Calculated properties

SiH₂Br* → SiHBr* + H* on the Si-terminated tetragonal MoSi₂(112) surface | rev-vdW-DF2 (remark: this method missed its lab check) | forward activation barrier from the adsorbed reactant 0.63 eV
elementary step *CH₃NH → *CH₂NH + *H on the Si/Ti-terminated (131) facet of TiSi₂ (C54 structure, a < b < c) | rev-vdW-DF2 (remark: this method missed its lab check; the barrier may be too low, as DFT didn't follow the whole path) | forward activation barrier from the adsorbed reactant 1.02 eV
decomposition of adsorbed Al(acac)Cl₂ to adsorbed AlCl₂ and an adsorbed acetylacetonate ligand on the Al/Co-terminated (110) surface of CoAl, acac: acetylacetonate | r²SCAN+rVV10//rev-vdW-DF2 (remark: the same calculation in rev-vdW-DF2 missed its lab check; the slab's lower magnetic state isn't used) | forward activation barrier from the adsorbed reactant 0.98 eV | E_TS − E(gas-phase reactant) -1.52 eV
reaction RhO(chd)* → Rh(chd)* + O* on Rh(211), chd: 1,3-cyclohexadiene | r²SCAN+rVV10//rev-vdW-DF2 (remark: the same calculation in rev-vdW-DF2 missed its lab check; the slab's lower magnetic state isn't used) | forward activation barrier from the adsorbed reactant 0.14 eV
SiH₃(a) → SiH₂(a) + H(a) on Ti₅Si₃(0001)-Si/Ti | optB88-vdW//rev-vdW-DF2 (remark: the same calculation in rev-vdW-DF2 missed its lab check; the program warned about an electronic state) | forward activation barrier from the adsorbed reactant 0.58 eV
decomposition step of surface-bound cyclic CH(O)CHCHCHCHCH to cyclic CCH(O)CHCHCHCH plus adsorbed H on Ru(101̄1) | r²SCAN+rVV10//rev-vdW-DF2 (remark: the same calculation in rev-vdW-DF2 missed its lab check) | forward activation barrier from the adsorbed reactant 0.73 eV
reaction TaH2(Cp)* → TaH(Cp)* + H* on N-terminated ε-TaN(10-11) | RPBE//rev-vdW-DF2 (remark: the barrier may be too low, as DFT didn't follow the whole path) | forward activation barrier from the adsorbed reactant 0.71 eV
breakdown of Mo(CO)₃ already adsorbed on molybdenum (321) into Mo(CO)₂* and CO* | r²SCAN+rVV10//rev-vdW-DF2 (remark: the same calculation in rev-vdW-DF2 missed its lab check) | forward activation barrier from the adsorbed reactant 0.44 eV
the reaction SiCl3N(CH3)2* → N(CH3)2* + SiCl3* on Si-terminated NbSi2(10-12) | r²SCAN+rVV10//rev-vdW-DF2 (remark: the same calculation in rev-vdW-DF2 missed its lab check) | forward activation barrier from the adsorbed reactant 1.34 eV | E_TS − E(gas-phase reactant) 0.61 eV
CH₃N(CH)CH₃* → CH₃N(C)CH₃* + H* on W(110) | rev-vdW-DF2 (remark: this method missed its lab check) | forward activation barrier from the adsorbed reactant 0.39 eV
the reaction OSiO* → SiO* + O* on Al-terminated θ-CuAl2(001) | RPBE//rev-vdW-DF2 (remark: the surface itself rearranges) | forward activation barrier from the adsorbed reactant 0.61 eV
the reaction Mo(NH3)Cl* → Mo(NH2)Cl* + H* on Mo/N-terminated β-Mo2N(001) | rev-vdW-DF2 (remark: this method missed its lab check) | forward activation barrier from the adsorbed reactant 0.69 eV
N(CH₃)₂* → CH₃NCH₂* + H* step on ruthenium/silicon-terminated CsCl-type RuSi(110) | rev-vdW-DF2 (remark: this method missed its lab check) | forward activation barrier from the adsorbed reactant 0.70 eV
dissociation step *SiHN(CH₃)₂ → *N(CH₃)₂ + *SiH on the (100) facet of CoSi terminated by both Co and Si | optB88-vdW//rev-vdW-DF2 (remark: the same calculation in rev-vdW-DF2 missed its lab check) | forward activation barrier from the adsorbed reactant 0.92 eV
elementary step N(CH₃)₂* → CH₃NCH₂* + H* on the Si-terminated (011) surface of PtSi (axes b < a < c) | RPBE//rev-vdW-DF2 | forward activation barrier from the adsorbed reactant 0.86 eV
the reaction cyclo[C(CH3)CH2CH2CHCH]* → MeCpH* + H* on Sc/Si-terminated ScSi(010) (axes c < a < b), MeCpH: 1-methylcyclopentadiene | r²SCAN+rVV10//rev-vdW-DF2 (remark: the same calculation in rev-vdW-DF2 missed its lab check; the program warned about an electronic state; the barrier may be too low, as DFT didn't follow the whole path) | forward activation barrier from the adsorbed reactant 0.87 eV
dissociation of adsorbed SiCl₄ into SiCl₃* and Cl* on Si-terminated CoSi₂(111) | rev-vdW-DF2 (remark: this method missed its lab check) | forward activation barrier from the adsorbed reactant 1.06 eV | E_TS − E(gas-phase reactant) 0.66 eV
reaction Ir(EtCp)(CO)2* → Ir(CO)2* + (EtCp)* on Ir(111) | r²SCAN+rVV10//rev-vdW-DF2 (remark: the same calculation in rev-vdW-DF2 missed its lab check) | forward activation barrier from the adsorbed reactant 0.41 eV | E_TS − E(gas-phase reactant) -3.81 eV
C₂H₅(a) → C₂H₄(a) + H(a) on TiN(100)-N/Ti | RPBE//rev-vdW-DF2 | forward activation barrier from the adsorbed reactant 1.31 eV
decomposition AlBr₂Cl* → AlBrCl* + Br* over Al-terminated γ-TiAl(110) | r²SCAN+rVV10//rev-vdW-DF2 (remark: the same calculation in rev-vdW-DF2 missed its lab check; the slab's lower magnetic state isn't used) | forward activation barrier from the adsorbed reactant 0.15 eV | E_TS − E(gas-phase reactant) -2.06 eV
the reaction cyclo[C(CH2CH3)(SiH2)CHCHCHCH]* → (EtCp)* + SiH2* on Ni-terminated δ-Ni2Si(100) (axes b < a < c) | optB88-vdW//rev-vdW-DF2 (remark: the same calculation in rev-vdW-DF2 missed its lab check) | forward activation barrier from the adsorbed reactant 1.10 eV
TiSi(210) surface reaction CH₃CHCHC* → CH₂CHCHC* + H* (Si-terminated slab, cell edges b < c < a) | RPBE//rev-vdW-DF2 | forward activation barrier from the adsorbed reactant 1.22 eV
the reaction SiH3Cl* → SiH2Cl* + H* on Ni/Si-terminated NiSi(010) (axes b < a < c) | r²SCAN+rVV10//rev-vdW-DF2 (remark: the same calculation in rev-vdW-DF2 missed its lab check) | forward activation barrier from the adsorbed reactant 0.16 eV | E_TS − E(gas-phase reactant) -0.98 eV
Ta(C₂H₅)Br₄(ads) → TaBr₄(ads) + C₂H₅(ads) on Al₃Ta(110) with Al termination | r²SCAN+rVV10//rev-vdW-DF2 (remark: the same calculation in rev-vdW-DF2 missed its lab check; the barrier may be too low, as DFT didn't follow the whole path) | forward activation barrier from the adsorbed reactant 0.47 eV
C6* ring-to-chain transformation on the Si-terminated (110) surface of Mo₃Si, chain-C6: a chain of bare carbon atoms, ring-C6: a ring of bare carbon atoms | RPBE//rev-vdW-DF2 | forward activation barrier from the adsorbed reactant 0.67 eV
the reaction cyclo[C(O)CH2CHCHCHCHCH2CH]* → cyclo[C(O)CH2CHCHCHCHCHCH]* + H* on Cu(111) | rev-vdW-DF2 (remark: this method missed its lab check) | forward activation barrier from the adsorbed reactant 0.94 eV
Ti(cyclo[CCHCHCHCHCH])(C₆H₆)* → Ti(C₆H₆)* + cyclo[CCHCHCHCHCH]* on Al-terminated Al₃Ti(110) | r²SCAN+rVV10//rev-vdW-DF2 (remark: the same calculation in rev-vdW-DF2 missed its lab check) | forward activation barrier from the adsorbed reactant 0.08 eV
elementary step *Zn(acac) → *Zn + *acac over Ni(111), acac: acetylacetonate | rev-vdW-DF2 (remark: this method missed its lab check) | forward activation barrier from the adsorbed reactant 0.42 eV